Simulation summary

At the r2SCAN+U level, tetragonal MgCo<sub>2</sub>Al<sub>6</sub>O<sub>12</sub> [I4<sub>1</sub>/amd] shows a magnetic moment of 0.00 μB/atom.

At the r2SCAN level, tetragonal Nd<sub>2</sub>Ru<sub>2</sub>Al<sub>2</sub>B [I4/mmm] (remark: 4f moments left out) shows a magnetic moment of 0.15 μB/atom.